Computed values

formula; symmetry; system; theory; result
RbCa₂BO₃Br₂; #155; -; SevenNet-l3i5 (machine-learned potential); volume per atom 30.5 Å^3/atom
LaCuSnS3; Ama2; on the lattice of YCuSnS3; DFT-PBEsol; "mean NN distance 2.479 Å; average distance from the La site to its 6 nearest neighbors 2.789 Å"
NaScIn₂Cl₆; #146; -; DFT-HSE06; "computed Eg^dir 4.315 eV; G_VRH 5.91 GPa; isotropic Young's modulus in the Voigt–Reuss–Hill (VRH) scheme 15.79 GPa; elastic constant C11 27.97 GPa; elastic constant C12 18.26 GPa; elastic constant C13 10.89 GPa"
Ni₂PtB₃; #12; -; PET-OMat-S (machine-learned potential); "G_VRH 60.16 GPa; isotropic Young's modulus in the Voigt–Reuss–Hill (VRH) scheme 162.9 GPa; frequency of the highest optical mode at Γ in the computed cell 729.6 cm^-1; mixing energy relative to PtB and NiB in the R3̄m structure 8.915 meV/atom; Voigt-Reuss-Hill Poisson ratio ν_VRH 0.354; longitudinal wave speed cL in a polycrystal 5.234 km s⁻¹"